With r²SCAN+rVV10, we obtain for the etch step (*Si)GeH2Cl → *SiCl + GeH2(g) (GeH2 leaving) on Si(111) covered by 1 ML H (one per top Si atom) (lateral cell area of 1.15 nm²) a zero-point correction to the reaction energy to the separated products of -0.15 eV.